formula  space group  functional  result
schafarzikite-type NiSb2O4  -  r2SCAN+U  modulus of rigidity 22.0 GPa; Young's modulus (Y) 59.2 GPa; Poisson's coefficient ν 0.35; ρ 5.75 g/cc; bulk modulus −V(∂P/∂V) 64.0 GPa; elastic anisotropy (universal index) 4.1
Ni2FeO2(BO3) ludwigite  -  HSE  calculated electronic band gap 2.77 eV
Ba6IrPt2  R-3  r²SCAN  unscreened plasma frequency 1.93 eV; v_F,rms 3.06 ×10⁵ m/s; figure of merit ρ_0λ 42.5 ×10⁻¹⁶ Ω m²; lowest plasma frequency ω_p 1.80 eV; ħω_p (max) 2.18 eV; ρ × λ (best axis) 32.5 ×10⁻¹⁶ Ω m²
Ag2AlF5  Immm  r²SCAN  elastic tensor component C44 10.8 GPa; elastic tensor component C55 15.7 GPa; elastic tensor component C66 27.6 GPa
Cu2CrSiS4  I-42m  r²SCAN  minimum Si–S interatomic distance 2.13 angstrom; minimum Cu–S interatomic distance 2.30 angstrom; minimum Cr–S interatomic distance 2.41 angstrom
Cs2CoSiO4  Cmc21  r2SCAN+U  elastic tensor component C44 6.9 GPa; elastic tensor component C55 12.4 GPa; elastic tensor component C66 12.1 GPa
Ba2FeOsO6  R-3m  r2SCAN+U  formation energy from the elements -2.27 eV atom⁻¹
Ag14AuZn  Amm2  r²SCAN  closest Ag–Ag contact distance 2.85 angstrom; minimum Ag–Zn interatomic distance 2.87 angstrom; minimum Au–Zn interatomic distance 2.88 angstrom
CaPd4Ag  F-43m  r²SCAN  Ca 3d partial density of states at the Fermi level per eV per Ca atom 0.22; Pd 4d partial density of states at the Fermi level per eV per Pd atom 0.62; Ag 4d partial density of states at the Fermi level per eV per Ag atom 0.026
HgBeTe2  Pmc21  r2SCAN+rVV10  elastic tensor component C11 78.1 GPa; elastic tensor component C12 36.6 GPa; elastic tensor component C13 25.9 GPa; elastic tensor component C22 87.2 GPa; elastic tensor component C23 31.2 GPa; elastic tensor component C33 106 GPa
MnRh4Ga3  Pmmm  r²SCAN  density of states at the Fermi level 0.19 per eV per atom
Ba2MnO3  C2/c  r2SCAN+U  average Bader volume of Ba 23.9 Å^3; average Bader volume of Mn 11.8 Å^3; average Bader volume of O 15.8 Å^3